Simulation summary

SiCl4 adsorbed on the clean Ru(10-10) surface, coverage 1.09 per nm², intact
functional: rev-vdW-DF2
remark: at best metastable, as a reacted form is lower in r2SCAN+rVV10
shortest Si_ads–Ru_surf bond distance: 2.35 Å